Computed values

SevenNet-l3i5+D3(BJ) (machine-learned potential) gives Na2ZrTeO6 (space group R-3) (remark: without LO-TO splitting) a maximum zone-center phonon frequency (no LO-TO splitting) of 832 cm-1.

EAM (force field) gives Au3Cu2 (space group C2/m) (remark: without LO-TO splitting) a maximum zone-center phonon frequency (no LO-TO splitting) of 186 cm-1.

PET-OMat-S (machine-learned potential) gives LiMnIrO6 (space group P312) (remark: without LO-TO splitting) a maximum zone-center phonon frequency (no LO-TO splitting) of 659 cm-1.

SevenNet-l3i5 (machine-learned potential) gives MgLuAlO4 (space group R3m) (remark: without LO-TO splitting) a maximum zone-center phonon frequency (no LO-TO splitting) of 714 cm-1.

MACE-MPA-0 (machine-learned potential) predicts that BaNiSb (space group P2_13) (remark: without LO-TO splitting) has a maximum zone-center phonon frequency (no LO-TO splitting) of 201 cm-1.

GGA-PBEsol gives MgYAu2 (space group P4/mmm) (remark: without LO-TO splitting) a maximum zone-center phonon frequency (no LO-TO splitting) of 238 cm-1.

GGA-PBEsol gives PdNi2Sn4 (space group C2/m) (remark: without LO-TO splitting) a maximum zone-center phonon frequency (no LO-TO splitting) of 219 cm-1.

MACE-MPA-0 (machine-learned potential) gives SrLa2SnO6 (space group P2_1/c) (remark: without LO-TO splitting) a maximum zone-center phonon frequency (no LO-TO splitting) of 588 cm-1.

GGA-PBEsol predicts that Ag6Cu (space group R-3) (remark: without LO-TO splitting) has a maximum zone-center phonon frequency (no LO-TO splitting) of 177 cm-1.

PET-OMat-S+D3(BJ) (machine-learned potential) predicts that AgInSTe (space group Cc) (remark: without LO-TO splitting) has a maximum zone-center phonon frequency (no LO-TO splitting) of 292 cm-1.

GGA-PBEsol gives HfZrNb2N4 (space group P3m1) (remark: without LO-TO splitting) a maximum zone-center phonon frequency (no LO-TO splitting) of 655 cm-1.

GGA-PBEsol predicts that LaFe (space group R-3m) (remark: without LO-TO splitting) has a maximum zone-center phonon frequency (no LO-TO splitting) of 286 cm-1.

GGA-PBEsol gives La2Ni4P3 (space group I-4m2) (remark: without LO-TO splitting) a maximum zone-center phonon frequency (no LO-TO splitting) of 394 cm-1.

PET-OMat-S (machine-learned potential) gives Ca2Pd6Sb3 (space group P-62m) (remark: without LO-TO splitting) a maximum zone-center phonon frequency (no LO-TO splitting) of 204 cm-1.

PET-MAD-S 1.6 (machine-learned potential) predicts that Mg3Y3Pd2Au (space group P-62m) (remark: without LO-TO splitting) has a maximum zone-center phonon frequency (no LO-TO splitting) of 278 cm-1.

PET-OMat-S (machine-learned potential) predicts that MoGaO3 (space group C2/c) (remark: not the ground state; without LO-TO splitting) has a maximum zone-center phonon frequency (no LO-TO splitting) of 745 cm-1.

GGA-PBEsol predicts that La5CS4 (space group I4/m) (remark: without LO-TO splitting) has a maximum zone-center phonon frequency (no LO-TO splitting) of 303 cm-1.

GGA-PBEsol gives TiZnGa (space group P6_3/mmc) (remark: without LO-TO splitting) a maximum zone-center phonon frequency (no LO-TO splitting) of 264 cm-1.

PBEsol+SOC predicts that ZrAu2Ga (space group Fm-3m) (remark: without LO-TO splitting) has a maximum zone-center phonon frequency (no LO-TO splitting) of 144 cm-1.

MACE-MPA-0 (machine-learned potential) predicts that TiCo3Al2 (space group P4/mmm) (remark: without LO-TO splitting) has a maximum zone-center phonon frequency (no LO-TO splitting) of 365 cm-1.

MACE-MPA-0 (machine-learned potential) predicts that trirutile zinc tantalate (remark: without LO-TO splitting) has a maximum zone-center phonon frequency (no LO-TO splitting) of 854 cm-1.

SevenNet-0 (machine-learned potential) gives La2AgCu (space group Pmn2_1) (remark: doubtful: it relaxed to a cell whose proportions differ from the given one's by over 8%; without LO-TO splitting) a maximum zone-center phonon frequency (no LO-TO splitting) of 114 cm-1.

PET-OMAD-S (machine-learned potential) predicts that TiTaMoRh (space group F-43m) (remark: without LO-TO splitting) has a maximum zone-center phonon frequency (no LO-TO splitting) of 236 cm-1.

GGA-PBEsol predicts that Ba3Pt7Ga2 (space group C2/m) (remark: doubtful: it relaxed to a cell whose proportions differ from the given one's by over 8%; without LO-TO splitting) has a maximum zone-center phonon frequency (no LO-TO splitting) of 252 cm-1.

GGA-PBEsol gives Co6BSn2 (space group Fm-3m) (remark: without LO-TO splitting) a maximum zone-center phonon frequency (no LO-TO splitting) of 680 cm-1.

PET-OMat-S (machine-learned potential) gives VCo2Ga3 (space group P4/mmm) (remark: without LO-TO splitting) a maximum zone-center phonon frequency (no LO-TO splitting) of 264 cm-1.

GGA-PBEsol predicts that ordered TlBr0.8I0.2 (space group I4/mmm) (remark: without LO-TO splitting) has a maximum zone-center phonon frequency (no LO-TO splitting) of 99 cm-1.

PET-OMAD-S (machine-learned potential) predicts that WTiO4 (space group I4_1md) (remark: without LO-TO splitting) has a maximum zone-center phonon frequency (no LO-TO splitting) of 742 cm-1.

GGA-PBEsol gives CaTl2I4 (space group C2/m) (remark: without LO-TO splitting) a maximum zone-center phonon frequency (no LO-TO splitting) of 179 cm-1.

PET-OMat-S (machine-learned potential) predicts that CaHf2Ir2 (space group I4/mmm) (remark: without LO-TO splitting) has a maximum zone-center phonon frequency (no LO-TO splitting) of 196 cm-1.

PET-MAD-S 1.6 (machine-learned potential) predicts that PdPtGe (space group I-4m2) (remark: without LO-TO splitting) has a maximum zone-center phonon frequency (no LO-TO splitting) of 221 cm-1.

GGA-PBEsol predicts that NiAgCu5 (space group I4mm) (remark: without LO-TO splitting) has a maximum zone-center phonon frequency (no LO-TO splitting) of 269 cm-1.